| Compound | Case | Functional | Remark | ΔEr (each adsorbed species calculated separately) [eV] |
|---|---|---|---|---|
| the reaction CH3OH* → CH3* + OH* on Rh(111) precovered with 2.5 Me-amd per nm² | 1.57 nm² cell, Me-amd: N,N'-dimethylacetamidinate | RPBE//rev-vdW-DF2 | not checked against measurements | 0.50 |